DFT results

When K2Sn2Si2O7 [P-3m1] (at 300 kelvin) is calculated with r²SCAN, the phonon thermal conductivity (κ_ph) is 3.8 W m⁻¹ K⁻¹, the monoisotopic lattice thermal conductivity is 3.8 W m⁻¹ K⁻¹, the κ_ph with boundary scattering for 100 nm grains is 2.9 W m⁻¹ K⁻¹, the phonon thermal diffusivity D_ph is 1.9 mm²/s, the ρc_v is 1.96 MJ/(m³ K) and the heat-capacity-weighted anharmonic phonon linewidth as a percentage of frequency is 2.3.
When CuCdAlTe3 [Cm] (at 300 kelvin) is calculated with r2SCAN+rVV10, the phonon thermal conductivity (κ_ph) is 5.5 W m⁻¹ K⁻¹, the monoisotopic lattice thermal conductivity is 5.6 W m⁻¹ K⁻¹, the κ_ph with boundary scattering for 100 nm grains is 2.6 W m⁻¹ K⁻¹, the phonon thermal diffusivity D_ph is 4.1 mm²/s, the ρc_v is 1.34 MJ/(m³ K) and the heat-capacity-weighted anharmonic phonon linewidth as a percentage of frequency is 1.5.